DFT results

Formula, Space group, System, Functional, Remark, Surface energy [J/m2]
Co₃Pt₃Ni intermetallic, R3m, "(112̄0) slab, film thickness 6.6 Å", GAM, doubtful: it includes the strain energy of another functional's geometry, 1.9
Sc₂SnN (scandium tin nitride), P6₃/mmc, "(112̄0) slab, film thickness 8.2 Å", LDA, doubtful: it includes the strain energy of another functional's geometry, 1.8
GaAl3BAs5, Imm2, "(100) surface, 7.7 Å film", LDA, doubtful: it includes the strain energy of another functional's geometry, 0.9
BaAg₂Sn₂ intermetallic, I4/mmm, "(100) slab, film thickness 4.8 Å", PET-MAD-S 1.6 (machine-learned potential), -, 0.7
zinc diphosphide (100) surface, Pna2₁, film thickness 18.4 Å, PBEsol, -, 0.6
Sc₅RhGa₄ intermetallic, P4/mmm, "(101) slab, film thickness 12.9 Å", HSE06, doubtful: it includes the strain energy of another functional's geometry, 1.5
dipotassium hexabromoosmate (110) surface, C2/m, film thickness 11.7 Å, r2SCAN, -, 0.1
TaMo₂Si₆ (tantalum molybdenum silicide), C2/m, "(001) slab, film thickness 9.0 Å", r2SCAN, -, 2.5
Mg₃In₂Ga intermetallic, Cmmm, "(010) slab, film thickness 20.4 Å", HSEsol, doubtful: it includes the strain energy of another functional's geometry, 0.7
NbMoPd₄ intermetallic, Pmmm, "(110) slab, film thickness 9.0 Å", r2SCAN, -, 1.9
Rb₂LiCrBr₆ (rubidium lithium chromium bromide), P3̄m1, "(101̄0) slab, film thickness 12.6 Å", MS1, doubtful: it includes the strain energy of another functional's geometry, 0.1
Cd4ZnSeTe4, I-4m2, "(100) surface, 9.0 Å film", optPBE-vdW, doubtful: it includes the strain energy of another functional's geometry, 0.3
NbMo₄ intermetallic, I4/m, "(101) slab, film thickness 8.6 Å", HSE06, doubtful: it includes the strain energy of another functional's geometry, 3.4
Al2 B1 P3 (100) surface, Imm2, film thickness 5.4 Å, PBEsol, -, 1.1
LaPbSbO6, P312, "(11-20) surface, 8.2 Å film", r2SCAN, -, 1.2
MnAuO₃ (manganese gold oxide), P2₁/m, "(100) slab, film thickness 17.8 Å", LDA+U, not the ground state; doubtful: it includes the strain energy of another functional's geometry, 1.8